Calculated properties

ordered InP0.375As0.625 [Pm], Pm ordering, 42% unlike pairs | r2SCAN | configurational energy relative to the ordered Amm2 structure containing 42% unlike pairs 0.066 meV atom⁻¹